According to HSE06, SrRh2As2 in I4/mmm has a density of states within about 0.2 eV of the Fermi level of 0.405 states/eV per atom.

At the r2SCAN level, a (100)-oriented Ba1 Pd2 Sr2 surface in Cmc2_1, #36 (4.5 Å film) shows a density of states within about 0.2 eV of the Fermi level of 0.759 states/eV per atom.